Computed values

chalcopyrite MgSiSb₂ by r²SCAN+rVV10 -> calculated band gap 1.1 eV
Li2Ba2Mg2Al2GeSiN8 [P1] by DD-r²SCANH with spin-orbit coupling -> calculated band gap 4.3 eV
Be1 Te4 Zn3 [Pmn2₁, No. 31] by HSE06 with spin-orbit coupling -> calculated band gap 2.3 eV
SnTe [R3m], start: HSE06 by GW (G₀W₀@HSE06) -> calculated band gap 0.4 eV [observed: SnTe (rock-salt, Fm-3m): band gap = 0.3 eV (0 K, direct)]
Hf5Ni15C [P63mc], no spin by DFT-r2SCAN -> calculated band gap 0.0 eV
C3 Hf2 In3 O2 Sc7 Sr2 [Pmm2, No. 25] by DFT-r2SCAN -> calculated band gap 0.0 eV
Hf3 N4 [R-3m, No. 166] by DFT-HSE06 -> calculated band gap 2.4 eV [observed: Hf3 N4 (cubic (c-Hf3 N4), I-43d): band gap = 1.8 eV]
Na6 O12 Sb1 Sr4 Ta1 [F222, No. 22] by DD-r²SCANH with spin-orbit coupling -> calculated band gap 6.3 eV
C9 U4 Zr5 [I4/mmm, No. 139] by DFT-PBEsol -> calculated band gap 0.0 eV
Ca7GeNb8F48 [R3m] by DFT-HSE06 -> calculated band gap 1.8 eV
Ga3Si4S3 [P3m1] by DFT-HSE06 -> calculated band gap 1.2 eV
Cd1 Te1 [Pm-3n, No. 223] by DFT-HSE06 -> calculated band gap 1.5 eV [observed: Cd1 Te1 (sphalerite, F-43m): band gap = 1.5 eV (at Γ)]
Mg2 O4 Pt1 [P4₁22, No. 91] by DFT-HSE06 -> calculated band gap 3.7 eV
NbO(AsO4) [Pnma] by DFT-HSE06 -> calculated band gap 5.0 eV
Nb2 O8 Rb1 Ta1 [Cmcm, No. 63] by DFT-HSE06 -> calculated band gap 4.2 eV
B1 Li1 O4 Zn2 [I-42m, No. 121] by DFT-HSE06 -> calculated band gap 4.8 eV